(11-20)-oriented WC-type NbN surface, thickness t = 8.8 Å | PBEsol | mean distance to the nearest neighbour: 2.142 Å | distance between the film's outermost nuclei: 7.153 Å | shortest distance between two atoms: 2.043 Å